DFT results

Task: estimate the rev-vdW-DF2 result for the reaction Mo(CO)2* → Mo(CO)* + CO* on Mo(110) precovered with 10.7 N per nm² (1.12 nm² cell) (remark: this method missed its lab check on clean surfaces' barriers; the layer has a lower arrangement that the search missed; the barrier may be too high, as the path starts above the reactants' lowest state; the surface itself rearranges; the layer rearranges into a higher form than its reference, and a lower one may exist; the clean surface's value is doubtful).
Answer: ΔΔE_TS (covered − clean, each vs. gas phase) 2.42 eV